Calculated properties

Task: estimate the HSE06 result for Se_O in InGaZnO₄ (#10) (Ga and Zn ordered in rows, charge +3, spin 1/2, on the O site with 1 Ga and 3 In at a mean 2.15 Å, about C1 symmetry, nucleus: In with 5 O at 2.08 to 2.25 Å and 1 Se at 2.89 Å, 2.89 Å from the atom with the most spin) (remark: this charge is never the stable one).
Answer: indium-115 quadrupole coupling constant eQV_zz/h 209 MHz, EFG asymmetry (Vxx − Vyy)/Vzz 0.48, net spin within the atom's Voronoi cell 0.009 electrons, s contribution to the site's PAW-sphere spin magnetisation 0.001 electrons, p contribution to the site's PAW-sphere spin magnetisation 0.001 electrons and d-projected spin magnetization within the atom's PAW sphere 0.001 electrons

Q: What does r2SCAN on HSE06 geometries give for interstitial F in bixbyite In2O3 (Ia-3) (charge 0, spin 1/2, about C1 symmetry, nucleus: In with 6 O at 2.16 to 2.26 Å and 1 F at 2.17 Å, 2.17 Å from the atom with the most spin)?
A: The indium-115 quadrupole coupling constant eQV_zz/h is -102 MHz and the net spin within the atom's Voronoi cell is -0.004 electrons.